Compound  Symmetry  System  Method  Remark  Result
AlSb  F-43m  Mo on Al's site  DD-RSH-CAM  spin-orbit coupling matters here, and is left out; less sure for a partly filled d or f shell; a charge may not be stable  E(-/2-) - E_VBM 1.64 eV; E_CBM - E(-/2-) 0.15 eV
nitrogen on the oxygen site near the interface of a-HfO2 on a-InGaZn4O7  -  6.7 Å into the amorphous InGaZn4O7 from interface 1  HSE06  one site in one model; the glass itself may hold the carrier; includes a wider rearrangement of the stack; this method missed its lab check  (+2/+1) charge transition level above the a-InGaZn4O7 VBM 1.60 eV; (+2/0) charge transition level above the a-InGaZn4O7 VBM 1.72 eV; (+1/-1) charge transition level above the a-InGaZn4O7 VBM 1.70 eV
CH3CH2CH2* → CH3CHCH2* + H* on Rh(211)  -  -  harmonic transition-state theory on r²SCAN+rVV10//rev-vdW-DF2  the same calculation in rev-vdW-DF2 missed its lab check on barriers; the slab's lower magnetic state isn't used  log10 kf(200 °C) in s⁻¹ 12.9; log10 kf(300 °C) in s⁻¹ 12.8; log10 kf(400 °C) in s⁻¹ 12.8; log10(k_rev/s⁻¹) at 300 °C, per site at unit coverages 6.8
gas-phase dissociative electron attachment e⁻ + SiEt2Cl2 → SiEt2Cl + Cl⁻  -  -  B2GP-PLYP-D3(BJ)//ωB97X-D3(BJ)  not checked against measurements  reaction threshold energy from thermochemistry at 0 K 1.39 eV